Simulation summary

Calculations on cubic C3Sc4 [No. 220] with HSE06, on the structure from r2SCAN yield a HSE06 electronic dielectric constant of 13.61.
With HSE, we obtain for monoclinic AsCl4Cs [No. 4] a computed energy gap of 3.8 eV.
With r²SCAN, we obtain for CuBC4N4 [P-43m] a high-frequency dielectric constant ε∞ of 3.14.
With GGA-PBEsol, we obtain for orthorhombic GeNV3 [No. 63] a net spin moment of 0.0 μB per atom.